Relaxed structures from a DFT study of C on Zn's site in Zn4SeS3 (P-43m)

They can include metastable forms and reference structures, such as a clean host or a free molecule. Learned potentials proposed many of the starting structures, and made any amorphous part.

A periodic cell (CS18Se6Zn23, charge +2), relaxed in r2SCAN with forces of up to 0.11 eV/Å left:
48
Lattice="-5.4591 -5.4591 5.4591 -5.4591 5.4591 5.4591 -5.4591 0 -10.9182" pbc="T T T"
Zn -6.837 -1.37 -9.449
S -8.23 -0.06 -8.137
Zn -6.854 1.273 -6.856
Se -10.911 0.034 -5.457
S -8.157 2.708 -5.507
Se -5.498 -0.043 -5.386
Se -10.712 -5.269 -5.254
S -8.424 -3.005 -5.177
C -9.497 -4.073 -4.051
Zn -9.5 1.407 -4.049
Zn -6.887 -1.452 -3.942
S -10.634 -3.006 -2.975
S -8.181 0.017 -2.72
S -2.697 0.024 -2.674
S -10.955 2.704 -2.7
Zn -6.874 -3.964 -1.429
Zn -9.412 -1.465 -1.44
Zn -14.917 -1.372 -1.388
Zn -4.052 -1.368 -1.373
Zn -12.327 1.268 -1.416
Zn -6.853 1.442 -1.386
Zn -9.619 4.079 -1.402
Se -10.856 -0.046 -0.063
S -8.188 2.814 -0.05
S -8.199 -2.758 0.033
Se -5.471 0.026 0.014
Zn -12.321 -1.377 1.296
Zn -6.851 -1.392 1.406
Zn -9.465 1.417 1.352
Zn -6.856 4.113 1.396
Zn -9.539 -4.049 1.471
Zn -4.1 1.414 1.459
S -13.883 0.253 2.485
S -5.44 -2.77 2.709
S -10.974 -2.666 2.717
S -8.175 0.015 2.719
S -10.869 2.718 2.722
S -5.462 2.809 2.775
Zn -9.53 -1.372 4.04
Zn -6.87 1.436 4.041
Zn -6.846 -3.995 4.086
Zn -4.168 -1.454 4.098
Se -10.953 0.035 5.398
S -8.225 -2.749 5.466
S -8.127 2.798 5.466
Zn -6.832 -1.442 6.74
Zn -9.485 1.412 6.791
S -8.16 -0.056 8.126

A periodic cell (CS18Se6Zn23), relaxed in r2SCAN with forces of up to 0.15 eV/Å left:
48
Lattice="-5.4591 -5.4591 5.4591 -5.4591 5.4591 5.4591 -5.4591 0 -10.9182" pbc="T T T"
Zn -6.797 -1.331 -9.453
S -8.206 -0.054 -8.099
Zn -6.862 1.467 -6.861
Se -10.952 -0.02 -5.422
Se -5.528 -0.03 -5.441
S -8.224 2.728 -5.442
Se -10.706 -5.3 -5.296
S -8.303 -3.008 -5.28
Zn -9.511 1.377 -4.052
Zn -6.902 -1.456 -3.99
Zn -12.315 -1.442 -3.964
Zn -4.067 1.364 -4.037
S -10.939 -2.803 -2.764
S -8.213 -0.028 -2.703
S -2.674 0.02 -2.678
S -10.929 2.705 -2.72
Zn -6.911 -3.978 -1.478
Zn -9.621 -1.478 -1.457
Zn -9.596 4.124 -1.464
Zn -4.035 -1.368 -1.371
Zn -14.987 -1.349 -1.356
Zn -12.343 1.351 -1.384
Zn -6.871 1.411 -1.415
S -8.181 2.821 -0.068
S -8.233 -2.745 -0.009
Se -10.872 0.015 -0.006
Se -5.473 0.014 0.011
C -14.168 0.66 0.668
Zn -12.317 -1.382 1.339
Zn -6.891 -1.406 1.381
Zn -9.472 1.441 1.356
Zn -6.833 4.092 1.391
Zn -4.055 1.378 1.456
S -13.753 0.159 2.452
S -10.931 -2.725 2.711
S -5.468 -2.741 2.706
S -8.187 0.015 2.723
S -10.866 2.746 2.729
S -5.454 2.759 2.743
Zn -6.815 -4 4.134
Zn -4.142 -1.46 4.116
Zn -9.527 -1.406 4.052
Zn -6.844 1.408 4.059
Se -10.955 0.046 5.384
S -8.211 -2.725 5.493
S -8.118 2.796 5.472
Zn -9.502 1.429 6.807
S -8.228 0.02 8.166

A periodic cell (CS18Se6Zn23, charge -2), relaxed in r2SCAN with forces of up to 0.13 eV/Å left:
48
Lattice="-5.4591 -5.4591 5.4591 -5.4591 5.4591 5.4591 -5.4591 0 -10.9182" pbc="T T T"
Zn -6.693 1.284 -6.955
Zn -9.543 4.06 -6.808
S -8.708 -3.133 -5.568
S -8.08 2.651 -5.573
Se -10.827 0.043 -5.539
Se -5.598 -0.156 -5.374
Se -10.89 5.393 -5.37
Zn -12.159 -1.393 -4.125
Zn -4.064 1.3 -4.121
Zn -9.513 1.485 -4.059
C -8.702 -2.655 -3.825
Zn -7.208 -1.276 -3.78
S -10.413 -2.562 -3.017
S -5.514 -2.711 -2.728
S -2.725 -0.03 -2.72
S -11.05 2.625 -2.666
S -5.343 2.659 -2.698
S -8.239 0.332 -2.489
Zn -7.682 -3.753 -2.381
Zn -4.078 -1.453 -1.416
Zn -9.538 -1.228 -1.298
Zn -12.436 1.298 -1.303
Zn -9.595 3.876 -1.265
Zn -6.761 1.545 -1.235
S -8.264 -2.797 -0.115
Se -5.428 -0.039 0.036
Se -11.013 -0.015 0.134
S -8.194 2.694 0.183
Zn -6.895 -1.523 1.307
Zn -3.999 1.392 1.401
Zn -6.777 4.121 1.391
Zn -12.328 -1.563 1.494
Zn -9.558 1.374 1.524
S -5.483 -2.807 2.649
S -13.796 -0.423 2.744
S -8.159 -0.085 2.721
S -2.678 -0.044 2.678
S -5.421 2.714 2.702
Zn -4.051 -1.459 3.983
Zn -6.842 1.381 3.986
Zn -6.772 -4.188 4.1
Zn -9.508 -1.391 4.156
Se -11.018 0.033 5.329
S -8.218 2.625 5.412
S -8.101 -2.758 5.469
Zn -9.57 1.239 6.784
Zn -6.852 3.965 6.762
S -8.156 -0.111 8.14

A periodic cell (CS18Se6Zn23, charge -4), relaxed in r2SCAN:
48
Lattice="-5.4591 -5.4591 5.4591 -5.4591 5.4591 5.4591 -5.4591 0 -10.9182" pbc="T T T"
Zn -6.7 1.718 -7.236
S -8.243 -2.736 -5.826
S -8.249 2.669 -5.553
Se -5.629 0.006 -5.527
Zn -4.19 1.352 -4.218
Zn -9.507 1.296 -4.145
Zn -7.437 -2.485 -3.761
Zn -12.304 -1.928 -3.564
S -10.918 2.677 -2.852
S -8.164 -0.097 -2.803
S -2.755 0.053 -2.827
S -5.539 2.741 -2.81
S -9.974 -3.208 -2.685
C -8.308 -3.98 -2.628
Zn -12.4 1.406 -1.614
Zn -6.937 1.37 -1.517
Zn -9.658 4.152 -1.452
Zn -9.509 -1.4 -1.378
Zn -4.011 -1.311 -1.429
Zn -7.002 -3.835 -1.188
Se -10.981 0.039 -0.088
S -8.236 2.732 -0.084
Se -5.489 0.059 -0.037
S -8.224 -2.508 0.286
Zn -12.384 -1.424 1.263
Zn -1.34 -1.317 1.32
Zn -4.031 1.48 1.316
Zn -9.559 1.437 1.36
Zn -6.912 4.03 1.363
Zn -6.835 -1.231 1.529
S -14.001 -0.227 2.304
S -2.742 0.067 2.613
S -5.482 -2.646 2.7
S -5.491 2.737 2.709
S -8.229 0.122 2.783
S -10.784 2.758 2.79
Zn -6.889 -4.04 4.015
Zn -9.615 -1.37 3.979
Zn -4.046 -1.243 4.005
Zn -6.811 1.408 4.161
S -8.267 -2.669 5.315
Se -5.49 -5.323 5.425
Se -11.023 0.033 5.416
Se -5.561 -0.132 5.529
S -8.207 2.779 5.454
Zn -9.584 1.452 6.837
S -8.298 -0.006 8.061
Zn -9.579 -1.293 9.561

A periodic cell (CS18Se6Zn23, charge -3, atomic moments summing to 0.5 μB), relaxed in r2SCAN with forces of up to 0.12 eV/Å left:
48
Lattice="-5.4591 -5.4591 5.4591 -5.4591 5.4591 5.4591 -5.4591 0 -10.9182" pbc="T T T"
Zn -6.808 1.937 -7.527
Zn -9.456 -1.359 -6.804
Se -5.543 0.098 -5.602
S -8.263 2.633 -5.585
S -8.161 -2.722 -5.526
Zn -6.865 -1.367 -4.215
Zn -9.581 1.348 -4.151
Zn -12.431 -1.724 -3.704
S -5.412 -2.633 -2.793
S -8.186 0.022 -2.776
S -2.751 0.024 -2.792
S -11.036 2.624 -2.811
S -5.493 2.714 -2.809
S -9.853 -3.323 -2.71
C -8.441 -4.306 -2.46
Zn -12.461 1.39 -1.459
Zn -6.893 1.415 -1.464
Zn -6.917 -3.801 -1.388
Zn -9.417 -1.487 -1.416
Zn -4.042 -1.361 -1.432
Zn -9.715 3.952 -1.396
Se -10.955 -0.07 -0.108
Se -5.48 0.037 -0.032
S -8.248 2.696 -0.033
S -8.124 -2.57 0.229
Zn -9.55 -4.092 1.284
Zn -12.366 -1.512 1.252
Zn -1.408 -1.325 1.338
Zn -9.603 1.368 1.352
Zn -4.055 1.444 1.36
Zn -6.907 4.047 1.36
Zn -6.814 -1.262 1.538
S -14.08 -0.452 2.337
S -2.766 0.038 2.678
S -5.524 2.72 2.72
S -5.469 -2.665 2.762
S -8.249 0.088 2.769
Zn -9.615 -1.375 4
Zn -6.888 -4.065 4.059
Zn -4.184 4.133 4.131
Zn -6.844 1.371 4.156
S -8.298 -2.693 5.34
Se -11.041 0.049 5.371
S -8.238 2.746 5.445
Se -5.509 -5.344 5.478
Se -5.586 -0.167 5.561
Zn -9.628 1.442 6.828
S -8.368 0.038 8.145

A periodic cell (CS18Se6Zn23, charge -1, atomic moments summing to 0.6 μB), relaxed in r2SCAN with forces of up to 0.11 eV/Å left:
48
Lattice="-5.4591 -5.4591 5.4591 -5.4591 5.4591 5.4591 -5.4591 0 -10.9182" pbc="T T T"
Zn -7.184 1.005 -6.59
S -8.544 -2.935 -5.563
S -8.179 2.699 -5.485
Se -10.858 -5.434 -5.375
Se -5.559 -0.161 -5.359
Zn -12.157 -1.433 -4.145
Zn -4.064 1.341 -4.108
Zn -9.559 1.463 -4.021
C -8.677 -2.698 -3.812
Zn -7.002 -1.384 -3.731
S -10.319 -2.584 -3.085
S -13.597 -0.125 -2.776
S -2.734 -0.038 -2.752
S -11.033 2.65 -2.659
S -8.201 0.236 -2.585
Zn -7.532 -3.756 -2.203
Zn -4.039 -1.431 -1.389
Zn -9.53 -1.25 -1.334
Zn -12.389 1.275 -1.349
Zn -6.776 1.498 -1.296
Zn -9.556 3.926 -1.329
S -8.259 -2.779 -0.112
Se -5.44 -0.04 0.021
Se -11 -0.034 0.094
S -8.19 2.69 0.102
Zn -6.888 -1.511 1.312
Zn -6.79 4.116 1.344
Zn -4.047 1.414 1.392
Zn -12.31 -1.521 1.521
Zn -9.509 1.339 1.453
S -5.502 -2.835 2.638
S -13.806 -0.309 2.677
S -8.147 -0.081 2.712
S -2.769 -0.099 2.664
S -5.443 2.741 2.695
S -10.816 -2.786 2.756
S -10.878 2.682 2.765
Zn -4.224 -1.439 3.959
Zn -6.877 1.422 3.973
Zn -6.813 -4.194 4.082
Zn -9.504 -1.386 4.142
Zn -4.129 4.097 4.089
Se -11.001 0.04 5.322
Se -5.434 0.074 5.387
S -8.188 2.668 5.445
S -8.121 -2.767 5.469
Zn -9.537 1.24 6.776
Zn -6.789 4.012 6.764

A periodic cell (CS18Se6Zn23, charge +1, atomic moments summing to 0.6 μB), relaxed in r2SCAN:
48
Lattice="-5.4591 -5.4591 5.4591 -5.4591 5.4591 5.4591 -5.4591 0 -10.9182" pbc="T T T"
Zn -6.812 -1.35 -9.402
S -8.212 -0.032 -8.105
Zn -6.872 1.454 -6.838
Se -10.95 -0.015 -5.416
Se -5.54 -0.039 -5.419
S -8.227 2.733 -5.424
Se -10.646 -5.299 -5.285
S -8.333 -3.069 -5.248
C -9.122 -4.417 -4.401
Zn -12.318 -1.437 -3.977
Zn -9.516 1.367 -4.045
Zn -4.071 1.362 -4.027
Zn -6.886 -1.439 -3.935
S -10.981 -2.756 -2.706
S -8.218 -0.016 -2.693
S -2.665 0.037 -2.662
S -10.941 2.693 -2.695
Zn -6.892 -3.942 -1.453
Zn -9.609 -1.459 -1.436
Zn -14.938 -1.386 -1.407
Zn -4.024 -1.348 -1.356
Zn -12.326 1.303 -1.402
Zn -6.864 1.412 -1.403
Zn -9.637 4.084 -1.401
S -8.181 2.826 -0.061
S -8.245 -2.749 -0.003
Se -10.875 0.022 0.008
Se -5.472 0.018 0.015
Zn -12.272 -1.414 1.326
Zn -6.914 -1.38 1.368
Zn -4.078 1.397 1.447
Zn -9.475 1.452 1.368
Zn -6.843 4.12 1.389
S -13.782 0.185 2.397
S -10.932 -2.712 2.724
S -5.475 -2.723 2.686
S -8.188 0.036 2.727
S -10.855 2.757 2.748
S -5.466 2.784 2.752
Zn -6.827 -3.953 4.107
Zn -9.517 -1.385 4.052
Zn -4.192 -1.403 4.064
Zn -6.844 1.411 4.066
Se -10.962 0.052 5.376
S -8.21 -2.724 5.494
S -8.098 2.818 5.477
Zn -9.514 1.451 6.779
S -8.236 0.037 8.147

A periodic cell (CS18Se6Zn23), relaxed in r2SCAN with forces of up to 0.13 eV/Å left:
48
Lattice="-5.4591 -5.4591 5.4591 -5.4591 5.4591 5.4591 -5.4591 0 -10.9182" pbc="T T T"
Zn -6.758 -1.343 -9.477
Zn -6.787 1.35 -6.941
Se -5.49 -0.089 -5.472
S -8.122 2.685 -5.495
S -8.454 -2.809 -5.37
Se -10.766 -5.247 -5.338
C -9.551 -3.927 -4.14
Zn -4.046 1.307 -4.072
Zn -9.512 1.405 -4.063
Zn -6.925 -1.467 -4.043
S -10.812 -2.812 -2.991
S -8.187 -0.004 -2.734
S -2.689 -0.036 -2.713
S -5.395 2.641 -2.722
S -10.94 2.691 -2.675
Zn -9.506 -1.467 -1.478
Zn -4.068 -1.426 -1.419
Zn -6.837 1.374 -1.383
Zn -9.457 3.981 -1.358
Zn -14.913 -1.35 -1.328
Zn -12.384 1.355 -1.337
S -8.211 -2.802 -0.043
Se -10.921 -0.082 -0.038
Se -5.448 -0.037 0.018
S -8.156 2.653 0.063
Zn -12.269 -1.481 1.445
Zn -6.905 -1.435 1.358
Zn -9.53 1.329 1.399
Zn -4.07 1.409 1.416
Zn -6.82 4.039 1.404
S -5.469 -2.741 2.686
S -8.175 -0.026 2.741
S -2.731 -0.018 2.717
S -10.94 2.674 2.72
S -13.55 -0.216 2.814
S -5.416 2.77 2.788
Zn -4.119 -1.388 4.022
Zn -12.336 1.276 4.033
Zn -6.863 1.423 4.048
Zn -6.838 -4.055 4.063
Zn -9.521 -1.424 4.057
Se -5.467 0.028 5.442
S -8.193 -2.751 5.456
Se -10.87 -0.016 5.481
S -8.123 2.793 5.467
Zn -6.862 -1.392 6.81
Zn -9.475 1.427 6.828
S -8.18 -0.004 8.173

A periodic cell (CS18Se6Zn23), relaxed in r2SCAN:
48
Lattice="-5.4591 -5.4591 5.4591 -5.4591 5.4591 5.4591 -5.4591 0 -10.9182" pbc="T T T"
Zn -6.822 -1.353 -9.475
Zn -6.824 1.368 -6.903
Se -5.501 -0.06 -5.455
S -8.167 2.702 -5.483
S -8.382 -2.784 -5.417
Se -10.821 -5.281 -5.332
C -9.579 -3.998 -4.087
Zn -6.938 -1.46 -4.059
Zn -4.069 1.339 -4.057
Zn -9.534 1.403 -4.063
S -10.864 -2.822 -2.93
S -8.214 -0.008 -2.738
S -2.718 -0.027 -2.707
S -10.948 2.71 -2.697
S -5.446 2.677 -2.725
Zn -9.532 -1.47 -1.472
Zn -4.087 -1.416 -1.403
Zn -12.386 1.389 -1.357
Zn -6.874 1.38 -1.394
Zn -9.502 4.019 -1.372
Zn -14.954 -1.345 -1.33
S -8.227 -2.785 -0.03
Se -10.946 -0.07 -0.047
Se -5.474 -0.013 0.012
S -8.195 2.679 0.04
Zn -12.322 -1.439 1.43
Zn -6.91 -1.423 1.363
Zn -9.56 1.34 1.388
Zn -4.097 1.415 1.424
Zn -6.857 4.048 1.398
S -5.491 -2.734 2.703
S -8.199 -0.014 2.734
S -2.756 0.002 2.733
S -10.949 2.693 2.722
S -13.635 -0.128 2.768
S -5.453 2.776 2.784
Zn -4.119 -1.392 4.039
Zn -12.364 1.319 4.022
Zn -6.862 -4.051 4.066
Zn -9.545 -1.409 4.055
Zn -6.876 1.412 4.056
S -8.225 -2.752 5.453
Se -10.913 -0.003 5.467
Se -5.487 0.009 5.455
S -8.162 2.769 5.471
Zn -6.893 -1.412 6.821
Zn -9.513 1.41 6.85
S -8.198 -0.007 8.183

A periodic cell (CS18Se6Zn23, charge -1, atomic moments summing to 0.5 μB), relaxed in r2SCAN with forces of up to 0.17 eV/Å left:
48
Lattice="-5.4591 -5.4591 5.4591 -5.4591 5.4591 5.4591 -5.4591 0 -10.9182" pbc="T T T"
Se -5.449 -0.007 -10.833
Zn -7.255 1 -6.502
S -8.78 -3.074 -5.826
S -8.212 2.755 -5.451
Se -5.61 -0.19 -5.322
C -8.752 -2.432 -4.204
Zn -12.134 -1.424 -4.142
Zn -4.166 1.35 -4.059
Zn -9.562 1.459 -4.007
Zn -7.106 -1.478 -3.701
S -10.234 -2.578 -3.231
S -2.802 -0.01 -2.709
S -11.006 2.713 -2.683
S -5.498 -2.788 -2.621
S -8.195 0.262 -2.556
Zn -6.99 -4.179 -1.424
Zn -4.108 -1.411 -1.364
Zn -9.519 -1.294 -1.427
Zn -12.394 1.375 -1.37
Zn -9.55 4.057 -1.395
Zn -6.828 1.542 -1.257
S -8.317 -2.779 -0.037
Se -11.008 -0.036 0.021
Se -5.485 0.005 0.052
S -8.264 2.754 0.102
Zn -6.984 -1.446 1.323
Zn -9.611 1.381 1.422
Zn -4.068 1.47 1.388
Zn -6.909 4.086 1.439
Zn -12.378 -1.392 1.531
S -5.61 -2.81 2.592
S -2.773 -0.021 2.65
S -13.754 -0.06 2.738
S -8.22 -0.005 2.715
S -5.484 2.754 2.715
S -10.898 -2.719 2.77
Zn -4.25 -1.392 3.828
Zn -6.907 1.438 4.012
Zn -6.836 -4.179 4.105
Zn -9.49 -1.405 4.093
Se -5.429 0.089 5.358
S -8.137 -2.733 5.46
Se -10.956 -0.046 5.459
S -8.246 2.685 5.46
Zn -6.838 4.014 6.765
Zn -9.527 1.314 6.857
S -8.132 -0.108 8.13
Zn -9.601 -1.336 9.534

A periodic cell (CS18Se6Zn23, charge -2), relaxed in r2SCAN with forces of up to 0.11 eV/Å left:
48
Lattice="-5.4591 -5.4591 5.4591 -5.4591 5.4591 5.4591 -5.4591 0 -10.9182" pbc="T T T"
Se -5.512 -0.06 -10.797
Zn -6.813 1.48 -6.902
Zn -9.455 -1.157 -6.674
S -8.611 -3.745 -5.758
C -8.266 -2.159 -5.456
Se -5.486 0.028 -5.436
S -8.21 2.717 -5.44
Zn -6.986 -1.437 -4.155
Zn -12.291 -1.524 -4.043
Zn -9.555 1.428 -4.028
S -10.873 -2.777 -2.786
S -5.53 -2.737 -2.734
S -8.225 0.024 -2.701
S -2.756 -0.004 -2.698
S -10.979 2.71 -2.66
S -5.476 2.709 -2.691
Zn -9.532 -1.5 -1.455
Zn -12.173 1.112 -1.495
Zn -4.137 -1.407 -1.406
Zn -6.908 1.394 -1.372
Zn -9.524 4.103 -1.379
S -8.168 -2.758 0.023
Se -5.513 -0.015 0.026
S -8.233 2.72 0.044
Se -10.845 -0.122 0.055
Zn -9.53 -4.06 1.411
Zn -1.488 -1.413 1.423
Zn -9.565 1.399 1.435
Zn -4.105 1.424 1.387
Zn -6.9 4.064 1.419
Zn -12.396 -1.384 1.475
Zn -6.866 -1.446 1.463
S -13.703 -0.039 2.747
S -2.768 0.092 2.718
S -5.519 2.721 2.745
S -5.455 -2.667 2.838
S -8.23 -0.007 2.756
Zn -12.389 1.308 4.025
Zn -6.79 -4.131 4.126
Zn -9.558 -1.399 4.1
Zn -6.964 1.447 4.083
Zn -4.153 4.071 4.142
S -8.218 -2.761 5.429
Se -10.942 0.005 5.509
Se -5.603 0.098 5.52
S -8.312 2.722 5.501
Zn -9.578 1.403 6.986
S -8.226 -0.141 8.123

A periodic cell (CS18Se6Zn23, charge -3, atomic moments summing to 0.5 μB), relaxed in r2SCAN:
48
Lattice="-5.4591 -5.4591 5.4591 -5.4591 5.4591 5.4591 -5.4591 0 -10.9182" pbc="T T T"
Zn -6.87 -1.343 -9.505
Zn -6.82 1.488 -6.994
S -8.256 2.692 -5.569
S -8.212 -2.553 -5.477
Se -5.397 0.083 -5.55
Se -10.889 -5.367 -5.367
Zn -6.878 -1.185 -4.075
Zn -9.509 1.426 -4.03
Zn -9.549 -3.785 -3.874
C -8.245 -4.532 -2.674
S -11.066 -2.504 -2.734
S -5.439 -2.505 -2.72
S -8.239 0.072 -2.727
S -2.669 0.05 -2.685
S -5.403 2.627 -2.726
S -11.058 2.673 -2.732
Zn -7.145 -3.545 -1.43
Zn -4.066 -1.267 -1.371
Zn -6.942 1.412 -1.421
Zn -12.41 1.385 -1.252
Zn -9.647 3.84 -1.322
Se -10.921 -0.028 -0.057
Se -5.498 0.07 0.066
S -8.255 2.626 0.146
S -8.273 -2.449 0.188
Zn -12.213 -1.555 1.209
Zn -6.903 4.118 1.329
Zn -9.392 -4.013 1.368
Zn -4.093 1.489 1.397
Zn -6.924 -1.288 1.534
Zn -9.745 1.366 1.473
S -2.771 0.064 2.688
S -5.508 2.814 2.727
S -5.48 -2.639 2.794
S -8.277 0.11 2.845
S -13.355 -0.757 2.997
Zn -6.848 -3.994 4.134
Zn -9.688 -1.319 4.06
Zn -4.076 -1.286 4.076
Zn -6.916 1.508 4.089
S -8.278 -2.635 5.431
Se -11.074 0.164 5.393
Se -5.532 0.086 5.45
S -8.248 2.816 5.494
Zn -9.648 1.446 6.84
Zn -6.96 -1.316 6.863
S -8.308 0.099 8.188
Zn -9.572 -1.321 9.536

A periodic cell (CS18Se6Zn23), relaxed in r2SCAN with forces of up to 0.15 eV/Å left:
48
Lattice="-5.4591 -5.4591 5.4591 -5.4591 5.4591 5.4591 -5.4591 0 -10.9182" pbc="T T T"
Zn -7.277 0.976 -6.458
S -8.761 -3.051 -5.82
Se -10.882 -5.427 -5.356
S -8.217 2.753 -5.445
Se -5.607 -0.212 -5.317
C -8.724 -2.478 -4.222
Zn -4.167 1.333 -4.048
Zn -9.54 1.463 -3.993
Zn -7.03 -1.531 -3.68
S -10.185 -2.432 -3.33
S -13.611 -0.09 -2.76
S -2.799 -0.021 -2.707
S -10.984 2.725 -2.692
S -8.161 0.221 -2.585
Zn -4.102 -1.404 -1.35
Zn -9.458 -1.283 -1.378
Zn -12.327 1.359 -1.409
Zn -9.532 4.064 -1.391
Zn -6.815 1.535 -1.273
S -8.314 -2.8 -0.034
Se -11.002 -0.048 0.019
Se -5.496 -0.004 0.051
S -8.252 2.744 0.085
Zn -6.992 -1.443 1.319
Zn -9.588 1.371 1.412
Zn -4.095 1.437 1.411
Zn -6.91 4.076 1.437
Zn -12.387 -1.391 1.538
S -5.621 -2.813 2.601
S -10.906 -2.726 2.749
S -2.784 -0.051 2.69
S -13.751 -0.034 2.736
S -8.219 -0.015 2.721
S -5.484 2.752 2.727
S -10.925 2.64 2.858
Zn -4.367 -1.332 3.805
Zn -6.934 1.457 3.999
Zn -6.841 -4.194 4.101
Zn -9.523 -1.408 4.07
Zn -12.424 1.261 4.061
Zn -4.158 4.109 4.095
S -8.182 -2.769 5.446
Se -5.461 0.112 5.378
Se -10.944 -0.056 5.476
S -8.233 2.701 5.479
Zn -6.848 -1.354 6.669
Zn -6.824 4.034 6.779
Zn -9.534 1.331 6.852

A periodic cell (CS18Se6Zn23), relaxed in r2SCAN with forces of up to 0.39 eV/Å left:
48
Lattice="-5.4591 -5.4591 5.4591 -5.4591 5.4591 5.4591 -5.4591 0 -10.9182" pbc="T T T"
S -8.215 0.017 -8.153
Zn -6.853 1.48 -6.875
Zn -9.531 -1.308 -6.766
Se -5.528 -0.006 -5.451
Se -10.897 -5.405 -5.439
C -8.367 -2.375 -5.372
S -8.222 2.742 -5.44
S -8.597 -3.871 -5.024
Zn -6.985 -1.358 -4.106
Zn -9.542 1.412 -4.072
Zn -12.333 -1.498 -4.019
Zn -4.094 1.379 -4.041
S -10.937 -2.769 -2.753
S -5.551 -2.71 -2.759
S -8.271 -0.003 -2.706
S -2.746 -0.005 -2.724
S -5.482 2.707 -2.703
S -10.946 2.756 -2.723
Zn -12.066 1.077 -1.696
Zn -6.911 -4.092 -1.408
Zn -9.59 -1.506 -1.412
Zn -4.124 -1.386 -1.425
Zn -6.894 1.375 -1.391
Zn -9.531 4.082 -1.356
S -8.211 -2.755 0.029
Se -10.922 -0.044 0.04
Se -5.498 -0.013 0.014
S -8.215 2.714 0.016
Zn -6.892 -1.402 1.422
Zn -1.425 -1.337 1.414
Zn -9.558 1.426 1.428
Zn -4.091 1.388 1.4
Zn -6.877 4.061 1.401
Zn -12.374 -1.417 1.479
S -8.23 0.007 2.745
S -5.494 2.715 2.729
S -5.45 -2.685 2.782
S -13.676 -0.039 2.775
Zn -6.862 -4.064 4.066
Zn -9.558 -1.392 4.086
Zn -6.906 1.411 4.065
Zn -4.136 4.039 4.086
S -8.206 2.785 5.449
S -8.23 -2.75 5.451
Se -10.93 0.025 5.486
Se -5.548 0.017 5.508
Zn -9.548 1.471 6.857
S -8.264 -0.031 8.148

A periodic cell (CS18Se6Zn23, charge -2), relaxed in r2SCAN with forces of up to 0.11 eV/Å left:
48
Lattice="-5.4591 -5.4591 5.4591 -5.4591 5.4591 5.4591 -5.4591 0 -10.9182" pbc="T T T"
Zn -6.85 1.481 -6.988
S -8.269 2.711 -5.555
Se -5.423 0.099 -5.521
Se -10.891 -5.369 -5.369
S -8.207 -2.587 -5.447
Zn -6.906 -1.172 -4.052
Zn -9.519 1.417 -4.032
Zn -9.536 -3.828 -3.888
S -11.029 -2.549 -2.714
S -5.458 -2.521 -2.74
S -8.259 0.079 -2.71
S -2.7 0.059 -2.678
S -11.055 2.696 -2.744
S -5.428 2.681 -2.737
Zn -7.088 -3.563 -1.41
Zn -4.087 -1.276 -1.363
Zn -6.945 1.417 -1.433
Zn -12.414 1.381 -1.282
Zn -9.748 3.823 -1.26
Se -10.898 0 -0.083
Se -5.511 0.081 0.046
S -8.288 -2.463 0.145
S -8.257 2.679 0.111
Zn -12.153 -1.584 1.113
Zn -6.901 4.161 1.34
Zn -9.396 -3.996 1.377
Zn -1.433 -1.32 1.415
Zn -4.104 1.488 1.397
Zn -6.913 -1.31 1.496
Zn -9.71 1.368 1.459
S -2.794 0.059 2.712
S -5.523 2.825 2.714
S -5.489 -2.649 2.793
S -8.258 0.104 2.815
C -13.672 0.85 2.806
S -13.296 -0.761 3.065
Zn -6.861 -3.992 4.138
Zn -9.655 -1.296 4.072
Zn -4.098 -1.31 4.099
Zn -6.914 1.509 4.08
S -8.274 -2.635 5.443
Se -11.048 0.189 5.405
Se -5.537 0.084 5.453
S -8.241 2.825 5.485
Zn -6.931 -1.338 6.876
Zn -9.615 1.468 6.855
S -8.293 0.086 8.184
Zn -9.588 -1.315 9.518

A periodic cell (CS18Se6Zn23, charge -4), relaxed in r2SCAN:
48
Lattice="-5.4591 -5.4591 5.4591 -5.4591 5.4591 5.4591 -5.4591 0 -10.9182" pbc="T T T"
Zn -6.766 1.479 -6.985
Zn -9.518 -1.269 -6.851
Se -5.374 0.034 -5.563
S -8.248 2.674 -5.595
S -8.246 -2.539 -5.468
Se -10.901 -5.377 -5.375
Zn -6.87 -1.205 -4.075
Zn -9.502 1.456 -4.021
Zn -9.568 -3.843 -3.796
C -8.282 -4.584 -2.651
S -11.081 -2.47 -2.74
S -5.45 -2.505 -2.692
S -8.222 0.095 -2.734
S -2.65 0.052 -2.691
S -5.356 2.599 -2.728
S -11.091 2.661 -2.735
Zn -7.259 -3.578 -1.431
Zn -4.068 -1.258 -1.392
Zn -6.94 1.454 -1.428
Zn -9.579 3.812 -1.38
Zn -12.438 1.406 -1.209
Se -10.901 -0.014 -0.083
Se -5.494 0.083 0.059
S -8.274 -2.416 0.211
S -8.242 2.606 0.189
Zn -12.186 -1.558 1.189
Zn -9.375 -4.035 1.329
Zn -6.894 4.109 1.328
Zn -1.415 -1.346 1.413
Zn -4.083 1.491 1.394
Zn -6.922 -1.262 1.54
Zn -9.777 1.374 1.496
S -2.754 0.082 2.683
S -5.499 2.809 2.735
S -5.484 -2.618 2.793
S -13.336 -0.79 2.929
S -8.283 0.114 2.861
Zn -6.841 -3.989 4.131
Zn -9.693 -1.326 4.058
Zn -6.922 1.511 4.095
S -8.268 -2.626 5.435
Se -5.527 0.098 5.449
Se -11.082 0.152 5.389
S -8.261 2.82 5.491
Zn -9.673 1.451 6.834
Zn -6.977 -1.279 6.877
S -8.331 0.123 8.196
Zn -9.563 -1.324 9.546
